Simulation summary

[r²SCAN+rVV10] C3H12N12O3 (P-1): formation energy per atom = 0.0 eV atom⁻¹
[DFT (r2SCAN)] monoclinic Zn3Ag6Mg2 (C2/m, monoclinic): Re(ε) at 633 nm = -13, ε″(633 nm) = 12